DFT results

crystal & symmetry & system & theory & remark & result \\
\hline
δ-AuSn & - & (10-10) surface, d_slab = 7.6 Å & DFT-PBE & - & mean density of states in a window of roughly ±0.2 eV centred on EF 0.562 states/eV per atom \\
Ta2TiC3 & No. 139 & - & DFT (LDA) & - & mean density of states in a window of roughly ±0.2 eV centred on EF 0.313 states/eV per atom \\
Au2Ag & No. 164 & (11-20) surface, d_slab = 7.2 Å & DFT-PBE & doubtful & mean density of states in a window of roughly ±0.2 eV centred on EF 0.232 states/eV per atom \\
Li5Bi & No. 155 & - & DFT-PBEsol & - & mean density of states in a window of roughly ±0.2 eV centred on EF 0.395 states/eV per atom \\
NiCrO4 & C2/m & sheet, 2 layers & DFT (LDA) & - & mean density of states in a window of roughly ±0.2 eV centred on EF 0.561 states/eV per atom; spin polarisation near the Fermi level 61.84 %; maximum spin magnetic moment on a single atom 1.482 μB \\
Ga3PAsSb & No. 156 & - & r²SCAN+D3(BJ) & - & mean density of states in a window of roughly ±0.2 eV centred on EF 0.012 states/eV per atom \\
BeOs2Si & - & (110) film, about 8 Å thick (on the ordered crystal's own axes), with Ge for the outermost Be & DFT-PBEsol & - & mean density of states in a window of roughly ±0.2 eV centred on EF 0.562 states/eV per atom \\
WRuO4 & No. 65 & - & DFT-PBEsol & - & mean density of states in a window of roughly ±0.2 eV centred on EF 0.473 states/eV per atom; shear modulus (VRH average) 114.1 GPa; modulus of elasticity (Hill average) 301.6 GPa \\
HfTiNbN3 & No. 107 & (110) surface, d_slab = 4.4 Å & DFT-PBEsol & - & mean density of states in a window of roughly ±0.2 eV centred on EF 0.506 states/eV per atom \\
InAlCTe & No. 160 & - & DFT-PBE & - & mean density of states in a window of roughly ±0.2 eV centred on EF 0.271 states/eV per atom; average Fermi velocity 7.274 10⁵ m/s \\
TiAl4 & No. 12 & (100) surface, d_slab = 3.6 Å & DFT (LDA) & - & mean density of states in a window of roughly ±0.2 eV centred on EF 1.103 states/eV per atom \\
MnFe2Co & No. 99 & (110) surface, d_slab = 7.9 Å & DFT-r2SCAN & - & mean density of states in a window of roughly ±0.2 eV centred on EF 0.852 states/eV per atom; spin polarisation near the Fermi level -42.30 %; maximum spin magnetic moment on a single atom 3.536 μB \\